According to HSE06, a vacancy of Ga in β-Ga2O3 in C2/m (charge +1, spin 1, on the Ga site with 4 O at a mean 1.84 Å, about C1 symmetry, nucleus: Ga with 4 O at 1.80 to 1.99 Å, 6.39 Å from the atom with the most spin) (remark: a lower, rearranged state exists; the state is in doubt; the isotropic part lacks core polarization) has an isotropic ⁶⁹Ga hyperfine coupling a of -13.9 MHz and an axial ⁶⁹Ga hyperfine coupling b (A∥ = a + 2b) of 0.68 MHz.
According to PBEsol on HSE06 geometries, an As atom occupying a N lattice site neighboring the N vacancy in hexagonal gallium nitride (charge 0, spin 1/2, about Cs symmetry, nucleus: Ga with 4 N at 1.94 to 1.96 Å, 5.56 Å from the atom with the most spin, mean of 2 alike) (remark: the isotropic part lacks core polarization) has an isotropic ⁶⁹Ga hyperfine coupling a of 44.2 MHz and an axial ⁶⁹Ga hyperfine coupling b (A∥ = a + 2b) of 1.69 MHz.
According to HSE06, Fe on Ga's site in InGaZnO4 in P2/m (Ga and Zn ordered in rows, charge +1, spin 2, about Cs symmetry, nucleus: Ga with 4 O at 1.87 to 1.91 Å, 3.1 Å from the atom with the most spin) (remark: the isotropic part lacks core polarization) has an isotropic ⁶⁹Ga hyperfine coupling a of 7.82 MHz and an axial ⁶⁹Ga hyperfine coupling b (A∥ = a + 2b) of 0.95 MHz.
According to HSE06, an interstitial C atom in zinc-blende gallium arsenide in F-43m, no. 216 (charge +1, spin 1/2, about C2v symmetry, nucleus: Ga with 4 As at 2.44 to 2.45 Å, 6.21 Å from the atom with the most spin, mean of 2 alike) (remark: the isotropic part lacks core polarization) has an isotropic ⁶⁹Ga hyperfine coupling a of 10.5 MHz and an axial ⁶⁹Ga hyperfine coupling b (A∥ = a + 2b) of 0.41 MHz.